First-principles data

MnCd2Te3 [P3m1] / r2SCAN+rVV10 / modulus of rigidity (G): 13 GPa / elastic modulus (E): 35 GPa
CrMg2Lu3S8 [R-3m] / r2SCAN / modulus of rigidity (G): 29 GPa / elastic modulus (E): 77 GPa
V6Ni16Si7 [Fm-3m] / r2SCAN / modulus of rigidity (G): 107 GPa / elastic modulus (E): 272 GPa
HfTaAlC [P63mc] / r2SCAN / modulus of rigidity (G): 128 GPa / elastic modulus (E): 309 GPa
Zn3TeSe2 [Cc] / r2SCAN+rVV10 / modulus of rigidity (G): 28 GPa / elastic modulus (E): 73 GPa
MnCa4Te5 [I-4] / r2SCAN+rVV10 / modulus of rigidity (G): 4 GPa / elastic modulus (E): 12 GPa
In2Ba [Imma] / r2SCAN / modulus of rigidity (G): 25 GPa / elastic modulus (E): 60 GPa
quadruple perovskite PrCu3Mn4O12 [Im-3] / r2SCAN / modulus of rigidity (G): 114 GPa / elastic modulus (E): 293 GPa
Sn2Nb3Ti3 [R32] / r2SCAN / modulus of rigidity (G): 36 GPa / elastic modulus (E): 100 GPa
Zn4MoHf [F-43m] / r2SCAN / modulus of rigidity (G): 93 GPa / elastic modulus (E): 232 GPa
Nb3TiO6 [R-3] / r2SCAN+U / modulus of rigidity (G): 79 GPa / elastic modulus (E): 204 GPa
PbY2Te [P4/mmm] / r2SCAN+rVV10 / modulus of rigidity (G): 33 GPa / elastic modulus (E): 83 GPa
Hg3Ca [P6_3/mmc] / r2SCAN+rVV10 / modulus of rigidity (G): 13 GPa / elastic modulus (E): 37 GPa
Nd4HgS2 [Cmcm] / r2SCAN / modulus of rigidity (G): 29 GPa / elastic modulus (E): 77 GPa
Ti3ScN4 [Cmmm] / r2SCAN / modulus of rigidity (G): 194 GPa / elastic modulus (E): 471 GPa
Zr6FeBi2 [P-62m] / r2SCAN / modulus of rigidity (G): 50 GPa / elastic modulus (E): 128 GPa